DFT results

Formula & Space group & System & Functional & Remark & Result \\
\hline
orthorhombic Ca$_{2}$SnO$_{4}$ & Imma & Li at the Ca position, Wyckoff site 4e at 0, 0.25, 0.61, growth conditions giving the lowest defect formation energy & r²SCAN with HSE06 band edges & further charges may be stable & energy of defect formation with the Fermi level at the gap centre 0.99 eV \\
W$_{0.75}$Mo$_{0.25}$O$_{3}$ & P2$_{1}$/c & substitutionally disordered alloy & r2SCAN & - & energy of mixing 2.6 meV per atom; enthalpic interaction parameter 0.054 eV per shared site; ρ$_{calc}$ 6.51 g cm⁻³; relative excess volume V^E/V$_{Vegard}$ -0.2 % \\
hexagonal delafossite CuScO$_{2}$ & - & Sc self-interstitial, growth conditions giving the lowest defect formation energy & r²SCAN with HSE06 band edges & further charges may be stable & defect formation energy at the valence band maximum (q = +3) 1.84 eV; defect formation energy at the valence band maximum (q = +2) 3.77 eV; defect formation energy at the valence band maximum (q = +1) 5.76 eV; defect formation energy at the valence band maximum (q = 0) 8.22 eV; defect formation energy at the valence band maximum (q = -1) 10.62 eV; defect formation energy at the valence band maximum (q = -2) 13.57 eV \\
tetragonal SrBe$_{2}$N$_{2}$ & I4/mcm & Be self-interstitial & r²SCAN with HSE06 band edges & further charges may be stable & trap level E$_{t}$ − E$_{v}$ (+1/+2) 2.56 eV; trap depth E$_{c}$ − E$_{t}$ (+1/+2) 0.51 eV \\
orthorhombic BaGa$_{2}$O$_{3}$S (100) & Imm2 & outermost layer Ba$_{2}$O$_{2}$, subsurface Ga$_{2}$S and, on the other side, outermost layer Ga$_{2}$S, subsurface 2 O & r2SCAN & - & average surface formation energy 0.91 J/m²; filled surface-state level above E$_{v}$ 0.31 eV; empty surface state depth below E$_{C}$ 0.15 eV; directionally averaged mean tensile surface stress f 0.6 N/m \\
orthorhombic HfO$_{2}$ & Pca2$_{1}$ & vanadium at the Hf position & HSE06 & - & emission FWHM at room temperature for electron capture in charge state 0 0.82 eV \\
B1 CdS & - & Cd self-interstitial, growth conditions giving the lowest defect formation energy & r²SCAN with HSE06 band edges & further charges may be stable & energy of defect formation with the Fermi level at the gap centre 0.52 eV \\
tetragonal BaTe$_{3}$ & P$\bar{4}$2$_{1}$m & Br at the Te position, Wyckoff position 4e at (0.2, 0.7, 0.5) & r²SCAN+rVV10 with HSE06 band edges & - & trap level E$_{t}$ − E$_{v}$ (0/+1) 0.89 eV; trap depth E$_{c}$ − E$_{t}$ (0/+1) 0.61 eV; trap level E$_{t}$ − E$_{v}$ (−1/0) 1.03 eV; trap depth E$_{c}$ − E$_{t}$ (−1/0) 0.47 eV \\